Simulation summary

| Compound | Symmetry | System | Method | Electron affinity [eV] | experimental value |
|---|---|---|---|---|---|
| ferroelectric LiTaO3 | R3c | (11-20) surface, 5.1 Å film | r2SCAN+D3(BJ) | 2.1 | - |
| monoclinic InAlP2 | Cm | (010)-oriented surface, 4.0 Å film | HSE06@PBE | 3.4 | - |
| wurtzite ZnSe | P63mc | (10-10) surface, 10.5 Å film | PBE | 4.0 | ZnSe (F-43m): electron affinity = 3.9 eV |
| monoclinic aluminum orthotantalate (AlTaO4) | C2/m | (001)-oriented surface, 6.2 Å film | PBE | 2.5 | - |